Crystal & Space group & Method & Transverse speed of sound in a polycrystal [km/s] & Elastic Debye temperature [K] \\
\hline
Al3As2BiGaP & Cm & r2SCAN meta-GGA & 2.961 & 338.1 \\